Calculated properties

tetragonal Sc2Rh4Cu2B (scandium rhodium copper boride) [I4/mmm, No. 139]
functional: DFT (PBEsol)
formation energy per atom: -0.70 eV/atom

CdZn5S4Te2 [Cm]
functional: r²SCAN+rVV10
formation energy per atom: -0.78 eV/atom